Calculated properties

wurtzite-type CoO(0001) surface with a bridging OH coverage of 5.7 nm⁻² (model of the native oxide of Co), reaction O-[C4H12NSi]* + Hf(NMe2)4 → O-Hf(NMe2)3* + [C4H12NSi]NMe2 (Hf(NMe2)4 = tetrakis(dimethylamido)hafnium) at a full inhibitor layer of bis(dimethylamino)dimethylsilane (bound by SiMe2(NMe2)2 + H* → SiC4H12N* + C2H7N; 2.8 per nm²), surface cell area 1.40 nm², p = 10 Pa; transition-state theory on HSE06-D3(BJ)//r²SCAN+rVV10 (remark: not checked against measurements; from a constrained structure, not a true saddle; other bonds change too; the final products' energy is unknown; with estimated vibrations); log10 of the net rate per site in s⁻¹ at 150 °C, ignoring competing reactions -57.2; log10 of the net rate per site in s⁻¹ at 250 °C, ignoring competing reactions -47.3; log10 of the net rate per site in s⁻¹ at 350 °C, ignoring competing reactions -40.5
bare TiN(100), reaction [C4H10O3P]* + Mo(CO)6 → [C4H10O3P]Mo(CO)5* + CO at a full inhibitor layer of butylphosphonic acid (bound by BuPO3H2 → PC4H10O3* + ½ H2; 5.6 per nm²), less one molecule per cell,, 1.78 nm² cell, gas at 10 Pa; transition-state theory on optB88-vdW//r²SCAN+rVV10 (remark: not checked against measurements; from a constrained structure, not a true saddle; its electronic state is in doubt; the final products' energy is unknown; with estimated vibrations); log10 of the net rate per site in s⁻¹ at 150 °C, ignoring competing reactions -40.1; log10 of the net rate per site in s⁻¹ at 250 °C, ignoring competing reactions -32.8; log10 of the net rate per site in s⁻¹ at 350 °C, ignoring competing reactions -27.8
bare W(110), reaction [C4H9S]* + Mo(C6H6)2 → [C4H9S]Mo(C6H6)* + C6H6 at a full inhibitor layer of butanethiol (bound by BuSH → C4H9S* + ½ H2; 6.1 per nm²), 1.48 nm² cell, gas at 10 Pa; transition-state theory on rev-vdW-DF2//r²SCAN+rVV10 (remark: not checked against measurements; a structure isn't fully relaxed; from a constrained structure, not a true saddle; the final products' energy is unknown; with estimated vibrations); log10 of the net rate per site in s⁻¹ at 150 °C, ignoring competing reactions -105.7; log10 of the net rate per site in s⁻¹ at 250 °C, ignoring competing reactions -85.7; log10 of the net rate per site in s⁻¹ at 350 °C, ignoring competing reactions -72.0
Cu (111), bare, reaction CoCp(CO)2 → C7H4CoO2* + H* (by C-H scission; CoCp(CO)2 = dicarbonyl(cyclopentadienyl)cobalt), surface cell area 0.88 nm², p = 10 Pa; transition-state theory on r²SCAN+rVV10 (remark: this method missed its lab check on sticking probabilities; a structure isn't fully relaxed; assumes that the H is carried off); log10 of the net rate per site in s⁻¹ at 150 °C, ignoring competing reactions 0.2; log10 of the net rate per site in s⁻¹ at 250 °C, ignoring competing reactions 1.5; log10 of the net rate per site in s⁻¹ at 350 °C, ignoring competing reactions 1.3; log10 of the net rate per site in s⁻¹ at 450 °C, ignoring competing reactions 1.1
Mo (110), bare, reaction AlCl3 → AlCl2* + Cl* at a full inhibitor layer of butanethiol (bound by BuSH → C4H9S* + ½ H2; 5.9 per nm²), surface cell area 1.54 nm², p = 10 Pa; transition-state theory on rev-vdW-DF2//r²SCAN+rVV10 (remark: not checked against measurements; from a constrained structure, not a true saddle; other bonds change too; the inhibitors move aside, over an unknown barrier; the top may be a constrained point on the way into the layer; with estimated vibrations); log10 of the net rate per site in s⁻¹ at 150 °C, ignoring competing reactions -28.1; log10 of the net rate per site in s⁻¹ at 250 °C, ignoring competing reactions -22.6; log10 of the net rate per site in s⁻¹ at 350 °C, ignoring competing reactions -18.9
α-cristobalite SiO$_2$(101) surface with 4.9 OCH$_3$ groups per nm², reaction OMe* + MoCl5 → Cl* + MoCl4(OMe), surface cell area 1.63 nm², p = 10 Pa; transition-state theory on rev-vdW-DF2//r²SCAN+rVV10 (remark: this method missed its lab check on sticking probabilities; an approximate top, which may be no true saddle; with estimated vibrations); log10 of the net rate per site in s⁻¹ at 150 °C, ignoring competing reactions -10.1; log10 of the net rate per site in s⁻¹ at 250 °C, ignoring competing reactions -8.6; log10 of the net rate per site in s⁻¹ at 350 °C, ignoring competing reactions -7.6; log10 of the net rate per site in s⁻¹ at 450 °C, ignoring competing reactions -6.8
hydroxylated hexagonal La$_2$O$_3$(0001) (10.0 OH/nm²), reaction [C4H9S]* + HfCl4 → Cl* + [C4H9S]HfCl3 at a full inhibitor layer of butanethiol (bound by BuSH + OH* → C4H9S* + H2O; 5.8 per nm²), less one molecule per cell,, surface cell area 1.20 nm², p = 10 Pa; transition-state theory on optB88-vdW//r²SCAN+rVV10 (remark: not checked against measurements; from a constrained structure, not a true saddle; other bonds change too; the slab has a lower form; the surface has many forms, and lower ones may exist; the true top may be higher; with estimated vibrations); log10 of the net rate per site in s⁻¹ at 150 °C, ignoring competing reactions -5.3; log10 of the net rate per site in s⁻¹ at 250 °C, ignoring competing reactions -4.8; log10 of the net rate per site in s⁻¹ at 350 °C, ignoring competing reactions -4.4
Co (0001), bare, reaction [C4H7O]* + MoO2Cl2 → Cl* + [C4H7O]MoO2Cl* at a full inhibitor layer of butanal (bound by butanal → C4H7O* + ½ H2; 6.1 per nm²), less one molecule per cell,, surface cell area 1.47 nm², p = 10 Pa; transition-state theory on r²SCAN+rVV10 (remark: not checked against measurements; from a constrained structure, not a true saddle; the product can fall back, so it assumes a further step that takes 1 s; the reference layer relaxed to a lower form; the top may be a constrained point on the way into the layer; with estimated vibrations); log10 of the net rate per site in s⁻¹ at 250 °C, ignoring competing reactions -3.2; log10 of the net rate per site in s⁻¹ at 400 °C, ignoring competing reactions -5.5; log10 of the net rate per site in s⁻¹ at 550 °C, ignoring competing reactions -6.9
Ru (0001), bare, reaction HfCp(NMe2)3 → Hf(C5H5)(NMe2)2* + NMe2* (HfCp(NMe2)3 = (cyclopentadienyl)tris(dimethylamido)hafnium) at a full inhibitor layer of benzenethiol (bound by PhSH → C6H5S* + ½ H2; 1.9 per nm²), surface cell area 1.57 nm², p = 10 Pa; transition-state theory on optB88-vdW//r²SCAN+rVV10 (remark: not checked against measurements; the inhibitors move aside, over an unknown barrier; the product can fall back, so it assumes a further step that takes 1 s; with estimated vibrations); log10 of the net rate per site in s⁻¹ at 150 °C, ignoring competing reactions -20.1; log10 of the net rate per site in s⁻¹ at 250 °C, ignoring competing reactions -19.7; log10 of the net rate per site in s⁻¹ at 350 °C, ignoring competing reactions -19.8
Ru(cymene)(chd)-dosed a-HfO$_2$, 6.7 OH/nm², i.e. O-H* + Ru(cymene)(chd) → O-Ru(cymene)(chd·H)*, reaction Ru(cymene)(chd·H)* + H2 → RuH(cymene)* + chd·H2, surface cell area 1.19 nm², p = 10 Pa; transition-state theory on HSE06-D3(BJ)//r²SCAN+rVV10 (remark: not checked against measurements; a lower path may exist; an unconfirmed saddle; one patch of a glass that a learned potential made; with estimated vibrations); log10 of the net rate per site in s⁻¹ at 150 °C, ignoring competing reactions -10.3; log10 of the net rate per site in s⁻¹ at 250 °C, ignoring competing reactions -7.5; log10 of the net rate per site in s⁻¹ at 350 °C, ignoring competing reactions -5.6; log10 of the net rate per site in s⁻¹ at 450 °C, ignoring competing reactions -4.5
OH-terminated amorphous Al$_2$O$_3$ (7.2 OH nm⁻²), reaction O-H* + MoO2(acac)2 → O-MoO2(acac)* + Hacac (MoO2(acac)2 = bis(acetylacetonato)dioxomolybdenum) at a full inhibitor layer of acetylacetone (enol) (bound by Hacac + OH* → C5H7O2* + H2O; 3.6 per nm²), less one molecule per cell,, surface cell area 1.11 nm², p = 10 Pa; transition-state theory on rev-vdW-DF2//r²SCAN+rVV10 (remark: not checked against measurements; crowded by its periodic images; from a constrained structure, not a true saddle; one patch of a glass that a learned potential made; the inhibitors move aside, over an unknown barrier; the slab has a lower form; the top may be a constrained point on the way into the layer; with estimated vibrations); log10 of the net rate per site in s⁻¹ at 150 °C, ignoring competing reactions -8.8; log10 of the net rate per site in s⁻¹ at 250 °C, ignoring competing reactions -8.1; log10 of the net rate per site in s⁻¹ at 350 °C, ignoring competing reactions -7.5
Si(100)-(2×1), with one Cl on each dimer atom, reaction Ru(PhEt)(Et-chd) → Ru(PhEt)* + Et-chd (Ru(PhEt)(Et-chd) = (1-ethyl-1,4-cyclohexadiene)(ethylbenzene)ruthenium), 1.18 nm² cell, gas at 10 Pa; transition-state theory on optB88-vdW//r²SCAN+rVV10 (remark: r2SCAN+rVV10 missed its lab check on sticking probabilities; a lower path may exist; a spin crossing wasn't calculated; an electron probably moves on adsorption; crowded by its periodic images); log10 of the net rate per site in s⁻¹ at 150 °C, ignoring competing reactions -13.4; log10 of the net rate per site in s⁻¹ at 250 °C, ignoring competing reactions -10.9; log10 of the net rate per site in s⁻¹ at 350 °C, ignoring competing reactions -9.2; log10 of the net rate per site in s⁻¹ at 450 °C, ignoring competing reactions -7.9
amorphous MoO$_3$ with 4.1 × 10¹⁴ OH/cm² (model of Mo native oxide), reaction O-[C4H12NSi]* + MoCl5 → O-MoCl4* + [C4H12NSi]Cl at a full inhibitor layer of bis(dimethylamino)dimethylsilane (bound by SiMe2(NMe2)2 + H* → SiC4H12N* + C2H7N; 2.0 per nm²), surface cell area 1.46 nm², p = 10 Pa; transition-state theory on rev-vdW-DF2//r²SCAN+rVV10 (remark: not checked against measurements; a structure isn't fully relaxed; one patch of a glass that a learned potential made; with estimated vibrations); log10 of the net rate per site in s⁻¹ at 250 °C, ignoring competing reactions -3.3; log10 of the net rate per site in s⁻¹ at 400 °C, ignoring competing reactions -2.9; log10 of the net rate per site in s⁻¹ at 550 °C, ignoring competing reactions -2.6
bare C54-TiSi2(001), reaction Hf(NMe2)4 → C8H23HfN4* + H* (by C-H scission; Hf(NMe2)4 = tetrakis(dimethylamido)hafnium) at a full inhibitor layer of trimethoxy(propyl)silane (bound by Si(nPr)(OMe)3 → SiC5H13O2* + CH3O*; 1.3 per nm²), 1.57 nm² cell, gas at 10 Pa; transition-state theory on optB88-vdW//r²SCAN+rVV10 (remark: not checked against measurements; an unconfirmed saddle; assumes that the H is carried off; the slab has a lower form; with estimated vibrations); log10 of the net rate per site in s⁻¹ at 150 °C, ignoring competing reactions -6.5; log10 of the net rate per site in s⁻¹ at 250 °C, ignoring competing reactions -6.7; log10 of the net rate per site in s⁻¹ at 350 °C, ignoring competing reactions -6.8
amorphous-like RuO$_2$ layer on Ru(0001) with 3.8 surface OH per nm² (modelling Ru's native oxide), reaction O-H* + Hf(NEtMe)4 → O-Hf(NEtMe)3* + HNEtMe (Hf(NEtMe)4 = tetrakis(ethylmethylamido)hafnium), surface cell area 1.57 nm², p = 10 Pa; transition-state theory on optB88-vdW//r²SCAN+rVV10 (remark: r2SCAN+rVV10 missed its lab check on sticking probabilities; a by-product's leaving isn't counted; a lower path may exist; a lower, reacted state exists; a structure isn't fully relaxed; assumes that the by-product leaves before the product settles; includes a change of the surface's moments; includes a rearrangement of the surface; its electronic state is in doubt; one patch of a glass that a learned potential made; the product can fall back, so it assumes a further step that takes 1 s; with estimated vibrations); log10 of the net rate per site in s⁻¹ at 150 °C, ignoring competing reactions 4.1; log10 of the net rate per site in s⁻¹ at 250 °C, ignoring competing reactions 4.1; log10 of the net rate per site in s⁻¹ at 350 °C, ignoring competing reactions 4.0; log10 of the net rate per site in s⁻¹ at 450 °C, ignoring competing reactions 4.0
hydroxylated wurtzite ZnO(0001), with 5.6 bridging OH per nm², reaction HfCl4 → HfCl3* + Cl* at a full inhibitor layer of (dimethylamino)trimethylsilane (bound by SiMe3(NMe2) + H* → SiC3H9* + C2H7N; 2.8 per nm²), less one molecule per cell,, 1.44 nm² cell, gas at 10 Pa; transition-state theory on r²SCAN+rVV10 (remark: not checked against measurements; the polar slab has an unscreened field; the product can fall back, so it assumes a further step that takes 1 s; with estimated vibrations); log10 of the net rate per site in s⁻¹ at 150 °C, ignoring competing reactions -4.7; log10 of the net rate per site in s⁻¹ at 250 °C, ignoring competing reactions -3.7; log10 of the net rate per site in s⁻¹ at 350 °C, ignoring competing reactions -3.0
amorphous TiO2 with 4.1 OH per nm², reaction O-H* + HfCl4 → O-HfCl3* + HCl at a full inhibitor layer of trimethoxy(propyl)silane (bound by Si(nPr)(OMe)3 + H* → SiC5H13O2* + CH4O; 2.0 per nm²), 1.46 nm² cell, gas at 10 Pa; transition-state theory on HSE06-D3(BJ)//r²SCAN+rVV10 (remark: not checked against measurements; from a constrained structure, not a true saddle; one patch of a glass that a learned potential made; the rate leaves out the wait in a deeper state, so may be far too fast; the top may be a constrained point on the way into the layer; with estimated vibrations); log10 of the net rate per site in s⁻¹ at 350 °C, ignoring competing reactions 3.9
amorphous Ta$_2$O$_5$ surface of 4.7 OH/nm² carrying the O-MoOCl$_3$* product of the MoOCl$_4$ step O-H* + MoOCl$_4$ → O-MoOCl$_3$* + HCl, reaction MoOCl3* + H2 → MoHCl3(OH)*, surface cell area 1.27 nm², p = 10 Pa; transition-state theory on r²SCAN+rVV10 (remark: not checked against measurements; one patch of a glass that a learned potential made; the precursor's own reaction is doubtful; the product can fall back, so it assumes a further step that takes 1 s; the slab has a lower form; with estimated vibrations); log10 of the net rate per site in s⁻¹ at 150 °C, ignoring competing reactions -19.7; log10 of the net rate per site in s⁻¹ at 250 °C, ignoring competing reactions -17.5; log10 of the net rate per site in s⁻¹ at 350 °C, ignoring competing reactions -16.6; log10 of the net rate per site in s⁻¹ at 450 °C, ignoring competing reactions -15.9
pristine cubic TaN(100), distorted, reaction hexyne → C6H9* + H* (by C-H scission, with the H going to the surface's N; hexyne = 3-hexyne), surface cell area 1.54 nm², p = 10 Pa; transition-state theory on r²SCAN+rVV10 (remark: this method missed its lab check on sticking probabilities; a structure isn't fully relaxed; other bonds change too; the ideal slab's distortion is peculiar to this cell; the product can fall back, so it assumes a further step that takes 1 s; with estimated vibrations); log10 of the net rate per site in s⁻¹ at 150 °C, ignoring competing reactions -3.5; log10 of the net rate per site in s⁻¹ at 250 °C, ignoring competing reactions -2.5; log10 of the net rate per site in s⁻¹ at 350 °C, ignoring competing reactions -2.4; log10 of the net rate per site in s⁻¹ at 450 °C, ignoring competing reactions -2.2
hydroxylated rutile SnO2(110), with 4.7 terminal OH and 4.7 bridging OH per nm², reaction C3H9OSi* + H* → C3H10OSi at a full inhibitor layer of (dimethylamino)trimethylsilane (bound by SiMe3(NMe2) + H* → SiC3H9* + C2H7N; 2.3 per nm²), 1.29 nm² cell; transition-state theory on rev-vdW-DF2//r²SCAN+rVV10 (remark: r2SCAN+rVV10 missed its lab check on layers' densities and losses; no saddle was found; sensitive to the slab's thickness); log10 of the net rate per site in s⁻¹ at 150 °C, ignoring competing reactions -6.3; log10 of the net rate per site in s⁻¹ at 250 °C, ignoring competing reactions -1.5; log10 of the net rate per site in s⁻¹ at 350 °C, ignoring competing reactions 1.8; log10 of the net rate per site in s⁻¹ at 450 °C, ignoring competing reactions 4.1